DFT results

## non-crystalline Ga<sub>2</sub>O<sub>3</sub>, O atom (bonded to 3 Ga; 2.41 Å from the defect) at interstitial H (charge -1; as a hydroxyl; nearest metals Ga at 2.4 Å, Ga at 2.4 Å, Ga at 2.8 Å, Ga at 3.0 Å and Ga at 3.3 Å)
r2SCAN results
remark: such values missed their lab check; a learned potential made the glass; metals trap two of the electrons, and in HSE06 such forms are almost never as stable as charge +1; includes a lasting rearrangement of the glass
quadrupole coupling C_Q of ¹⁷O: 6.15 MHz
field-gradient asymmetry η: 0.17